Calculated properties

With PBE0-D3(BJ), we obtain for the gas-phase reaction TaEtCl4 → TaEtCl3 + Cl a d(Ta-Cl) to the leaving ligand in the reactant of 2.313 Å, a total Wiberg-Mayer bond index to the leaving ligand of 0.94, a relaxed force constant of the breaking bond of 222 N/m, a net Bader charge on the leaving group in the reactant of -0.56 e and a ΔE_elec for dissociation into unrelaxed fragments of 465 kJ mol⁻¹.